* NbW2 (Cmmm, no. 65), (1 0 0) facet, 6.4 Å thick layer: DFT-PBEsol density of states within about 0.2 eV of the Fermi energy 1.170 states/eV per atom
* FePtNi2 (I-4m2), (100) surface, 7.3 Å film: DFT-PBEsol density of states within about 0.2 eV of the Fermi energy 1.131 states/eV per atom, near-E_F spin polarization -55.11 %, maximum local spin moment 3.109 μB
* CoNi2Cu (R-3m, no. 166): BEEF-vdW density of states within about 0.2 eV of the Fermi energy 1.076 states/eV per atom, mean Fermi speed 3.110 10⁵ m/s, near-E_F spin polarization -69.12 %, maximum local spin moment 1.700 μB
* HfAuN (Pmmn, no. 59): r²SCAN+SOC density of states within about 0.2 eV of the Fermi energy 0.136 states/eV per atom
* Ga8Al3 (C2/m, no. 12), (1 0 0) facet, 12.8 Å thick layer: r²SCAN+SOC (remark: doubtful) density of states within about 0.2 eV of the Fermi energy 0.322 states/eV per atom
* La2PdGa (P4/mmm, no. 123), (1 1 0) facet, 5.1 Å thick layer: DFT-r2SCAN density of states within about 0.2 eV of the Fermi energy 0.995 states/eV per atom
* Ta5Mo2 (C2/m, no. 12), (0 0 1) facet, 14.3 Å thick layer: DFT-HSE06 density of states within about 0.2 eV of the Fermi energy 0.638 states/eV per atom
* Mg4Au2In (R-3m), (10-11) surface, 4.0 Å film: r²SCAN+SOC (remark: doubtful) density of states within about 0.2 eV of the Fermi energy 0.408 states/eV per atom